At the r2SCAN+rVV10 with HSE06 band edges level, tantalum in an interstitial position in CdI2-type hafnium disulfide (remark: a lower state may be missing; spin-orbit coupling matters here, and is left out; less sure for a partly filled d or f shell) shows a transition level above valence band (+3/+2) of 1.09 eV, a transition level below conduction band (+3/+2) of 0.77 eV, a transition level above valence band (+2/+1) of 1.35 eV and a transition level below conduction band (+2/+1) of 0.50 eV.

According to DD-r2SCAN, a gold-on-aluminum substitution in aluminum nitride (AlN) (lowest-energy configuration for each charge state) (remark: not checked against measurements) has a transition level above valence band (0/-1) of 2.51 eV, a pressure coefficient of the transition level's height above the valence band (0/-1) of 7 meV/GPa and a pressure coefficient of the transition level's depth below the conduction band (0/-1) of 37 meV/GPa.

At the r2SCAN with HSE06 band edges level, W on C's site in C (Fd-3m) (remark: spin-orbit coupling matters here, and is left out; less sure for a partly filled d or f shell; an unsure finite-size correction; the host's gap may be too narrow) shows a transition level above valence band (+2/+1) of 0.52 eV and a transition level below conduction band (+2/+1) of 4.78 eV.

According to G0W0@r2SCAN + r2SCAN relaxation energies, nickel in an interstitial position in cubic STO (Pm-3m) (remark: a lower state may be missing; less sure for a partly filled d or f shell; the host's gap is unsure; not converged with the cell's size; not checked against measurements) has a transition level above valence band (+3/+2) of 0.56 eV.

According to HSE06 hybrid DFT, O interstitial in low-density amorphous InGaZnO4 (5.53 g/cm³) (at a site where it rests at charge 0 as a peroxide ion, with O bonded to Zn at 2.00 Å, Ga at 2.05 Å, In at 2.38 Å, and O bonded to Zn at 1.97 Å, Zn at 2.11 Å) (remark: a learned potential made the glass; not checked against measurements, and a related check on crystals missed; one site in one model; includes a lasting rearrangement of the glass) has a transition level above valence band (0/-2) of 1.53 eV.

At the DD-r2SCAN level, interstitial Rh in monoclinic HfO2 (P21/c) (net spin 1 μB at charge 0 and 0 μB at charge -1) (remark: one charge is never the lowest (negative U)) shows a transition level above valence band (0/-1) of 4.66 eV and a transition level below conduction band (0/-1) of 1.92 eV.

According to HSE06 hybrid DFT, ruthenium in an interstitial position in 4H-silicon carbide (lowest-energy configuration for each charge state) (remark: not checked against measurements) has a transition level above valence band (+1/-1) of 2.22 eV, a pressure coefficient of the transition level's height above the valence band (+1/-1) of 16 meV/GPa and a pressure coefficient of the transition level's depth below the conduction band (+1/-1) of -14 meV/GPa.

According to PBEsol on r2SCAN geometries, amorphous SiOCN with 11% H and one added In atom (mean over the most stable site of each cell) (remark: not checked against measurements; the glass is a bond-switching model) has a transition level above valence band (+1/0) of 2.90 eV.

At the G0W0@r2SCAN + r2SCAN+rVV10 relaxation energies level, a ruthenium-on-gallium substitution in gallium antimonide (GaSb) (remark: an unsure finite-size correction; spin-orbit coupling matters here, and is left out; less sure for a partly filled d or f shell; a charge may not be stable; not converged with the cell's size; not checked against measurements) shows a transition level above valence band (0/-1) of 0.89 eV.

According to DD-RSH-CAM, chromium in an interstitial position in ferroelectric lithium niobate (remark: a lower state may be missing; less sure for a partly filled d or f shell; an unsure finite-size correction; a charge may not be stable; the guest may have taken a host atom's site; this method missed its lab check) has a transition level above valence band (+5/+4) of 1.41 eV and a transition level below conduction band (+5/+4) of 4.89 eV.

According to r2SCAN with HSE06 band edges, interstitial P in diamond cubic Si (Fd-3m) (remark: a lower state may be missing; a charge may not be stable) has a transition level above valence band (+1/0) of 0.70 eV, a transition level below conduction band (+1/0) of 0.44 eV, a transition level above valence band (0/-1) of 0.77 eV and a transition level below conduction band (0/-1) of 0.37 eV.

According to dielectric-dependent range-separated hybrid r2SCAN, a vacancy of Se beside a vacancy of Se across the layer in free-standing monolayer SnSe (puckered) (remark: one charge is never the lowest in HSE06 (negative U); an unsure charge correction; such values missed their lab check) has a transition level above valence band (+2/+1) of 0.73 eV, a transition level below conduction band (+2/+1) of 1.46 eV and a transition level relative to the vacuum level (+2/+1) of -4.36 eV.

At the r2SCAN+rVV10 level, an adatom of Bi on free-standing monolayer 1T-PtSe2 (remark: such values missed their lab check) shows a transition level above valence band (+1/0) of 0.30 eV, a transition level below conduction band (+1/0) of 1.27 eV, a transition level relative to the vacuum level (+1/0) of -5.65 eV, a transition level above valence band (0/-1) of 1.04 eV, a transition level below conduction band (0/-1) of 0.53 eV and a transition level relative to the vacuum level (0/-1) of -4.91 eV.

At the rev-vdW-DF2 level, Ge on Sn's site beside a vacancy of S in free-standing monolayer 1T-SnS2 (remark: such values missed their lab check) shows a transition level above valence band (+2/+1) of 0.31 eV, a transition level below conduction band (+2/+1) of 1.18 eV, a transition level relative to the vacuum level (+2/+1) of -6.64 eV, a transition level above valence band (+1/0) of 0.67 eV, a transition level below conduction band (+1/0) of 0.81 eV and a transition level relative to the vacuum level (+1/0) of -6.27 eV.

According to HSE06 (relaxed in HSE06), the O-site N dopant in amorphous InGaZnO (In/Ga/Zn = 4/1/1) (at an O site with original In–O bond lengths of 2.12, 2.15, 2.17 and 2.20 Å) (remark: a learned potential made the glass; not checked against measurements, and a related check on crystals missed; one site in one model) has a transition level above valence band (+1/-1) of 1.53 eV.

According to DD-RSH-CAM, an indium-on-silicon substitution in silicon carbodiimide nitride (Si2CN4) (Aea2) (remark: a lower state may be missing; this method missed its lab check) has a transition level above valence band (+1/0) of 0.89 eV, a transition level below conduction band (+1/0) of 6.58 eV, a transition level above valence band (0/-1) of 1.66 eV and a transition level below conduction band (0/-1) of 5.81 eV.

According to PBEsol on r2SCAN geometries, an extra La atom in phosphosilicate glass with one P to eight Si (mean over cells' lowest sites) (remark: not checked against measurements; the glass is a bond-switching model) has a transition level above valence band (+3/+1) of 1.66 eV and a transition level above valence band (+1/0) of 3.87 eV.

According to DD-RSH-CAM, Sn on P's site in zinc-blende BP (F-43m) (remark: this method missed its lab check) has a transition level above valence band (0/-1) of 0.54 eV and a transition level below conduction band (0/-1) of 1.41 eV.

According to DD-RSH-CAM, a platinum-on-silicon substitution in low quartz (silica) (remark: spin-orbit coupling matters here, and is left out; less sure for a partly filled d or f shell; the carriers may be the host's own; a charge may not be stable; the host's gap may be too wide) has a transition level above valence band (+2/+1) of 1.01 eV and a transition level below conduction band (+2/+1) of 9.91 eV.

At the r2SCAN+rVV10 + SOC level, Ge on In's site beside a vacancy of Se in free-standing monolayer InSe (remark: such values missed their lab check) shows a transition level above valence band (+2/+1) of -0.72 eV, a transition level below conduction band (+2/+1) of 2.77 eV, a transition level relative to the vacuum level (+2/+1) of -6.96 eV, a transition level above valence band (+1/0) of 0.75 eV, a transition level below conduction band (+1/0) of 1.30 eV and a transition level relative to the vacuum level (+1/0) of -5.49 eV.

According to r2SCAN meta-GGA, the carbon-vacancy pair (C_Si–V_N) in β-silicon nitride (lowest-energy configuration for each charge state) (remark: not checked against measurements) has a transition level above valence band (+1/0) of 2.45 eV, a pressure coefficient of the transition level's height above the valence band (+1/0) of 1 meV/GPa and a pressure coefficient of the transition level's depth below the conduction band (+1/0) of 13 meV/GPa.

According to G0W0@r2SCAN + r2SCAN relaxation energies, an arsenic-on-oxygen substitution in hafnon (hafnium silicate) (remark: an unsure finite-size correction; the host's gap may be too narrow; not converged with the cell's size; not checked against measurements) has a transition level above valence band (+5/+3) of 2.82 eV.

According to r2SCAN meta-GGA, interstitial O in amorphous In-Ga-Zn oxide (In:Ga:Zn = 2:1:2) (at a site where it rests at charge 0 as a peroxide ion, with O bonded to Ga at 2.05 Å, In at 2.24 Å, and O bonded to Ga at 1.91 Å, In at 2.21 Å) (remark: a learned potential made the glass; not checked against measurements, and a related check on crystals missed; one site in one model) has a transition level above valence band (0/-2) of 0.78 eV.

At the HSE06 hybrid DFT level, nitrogen incorporated in place of oxygen in an amorphous In-Zn-O network (In-to-Zn ratio of 2 to 1) (site: O, original bond lengths: O–Zn 1.94 and 2.03 Å, O–In 2.19 and 2.20 Å) (remark: a learned potential made the glass; not checked against measurements, and a related check on crystals missed; one site in one model) shows a transition level above valence band (+1/-1) of 1.42 eV.

At the DD-RSH-CAM level, an indium-on-aluminum substitution in magnesium aluminate spinel (Fd-3m) (remark: the host's gap may be too wide) shows a transition level above valence band (0/-2) of 8.29 eV and a transition level below conduction band (0/-2) of 0.94 eV.

According to r2SCAN+rVV10 + SOC, W-site Sb in free-standing 2H-WSe2 single layer (remark: such values missed their lab check) has a transition level above valence band (+1/0) of -0.16 eV, a transition level below conduction band (+1/0) of 1.57 eV, a transition level relative to the vacuum level (+1/0) of -5.25 eV, a transition level above valence band (0/-1) of 0.67 eV, a transition level below conduction band (0/-1) of 0.74 eV and a transition level relative to the vacuum level (0/-1) of -4.42 eV.

At the G0W0@r2SCAN + r2SCAN+rVV10 relaxation energies level, zinc in an interstitial position in aluminum antimonide (AlSb) (remark: a charge may not be stable; a lower state may be missing; spin-orbit coupling matters here, and is left out; not converged with the cell's size; not checked against measurements) shows a transition level above valence band (+2/+1) of 0.28 eV.

At the G0W0@r2SCAN + r2SCAN relaxation energies level, C on O's site in cubic Sc2O3 (Ia-3) (remark: an unsure finite-size correction; a charge may not be stable; the host's gap may be too narrow; not converged with the cell's size; not checked against measurements) shows a transition level above valence band (+4/+3) of 2.82 eV.

According to DD-RSH-CAM, a potassium-on-magnesium substitution in magnesium oxide (MgO) (remark: the host's gap may be too wide; this method missed its lab check) has a transition level above valence band (0/-1) of 2.03 eV and a transition level below conduction band (0/-1) of 6.50 eV.

According to HSE06 hybrid DFT, an adatom of Al on free-standing monolayer 2H-MoSe2 (remark: the defect holds the carrier little better than the perfect sheet does; such values missed their lab check) has a transition level above valence band (0/-1) of 2.08 eV, a transition level below conduction band (0/-1) of -0.11 eV and a transition level relative to the vacuum level (0/-1) of -3.64 eV.

According to r2SCAN+rVV10, W-site La in free-standing 2H-WS2 single layer (remark: such values missed their lab check) has a transition level above valence band (-1/-2) of 1.90 eV, a transition level below conduction band (-1/-2) of 0.07 eV and a transition level relative to the vacuum level (-1/-2) of -4.05 eV.

At the DD-PBE0 on r2SCAN geometries level, an extra Ru atom in amorphous GeSe2 (mean over cells' lowest sites) (remark: not checked against measurements; a learned potential made the glass; the guest binds to a flaw of the glass in some cells; charge or spin leaves the guest in some cells; inside a band) shows a transition level above valence band (+3/+2) of -0.37 eV.